According to LDA, RhAuSn2 [P-3m1] (remark: doubtful: it includes the strain energy of another functional's geometry) has a formation enthalpy of -0.38 eV/atom. At the rev-vdW-DF2 level, Ti2SnS2SeTe3 [P1] shows a formation enthalpy of -0.75 eV/atom. At the HSE06 level, Ag2 Al7 Ca3 [#166] (remark: doubtful: it includes the strain energy of another functional's geometry) shows a formation enthalpy of -0.32 eV/atom. According to PET-OMat-S (machine-learned potential), Co4 Hf1 Ni4 Zn4 Zr3 [#215] has a formation enthalpy of -0.34 eV/atom.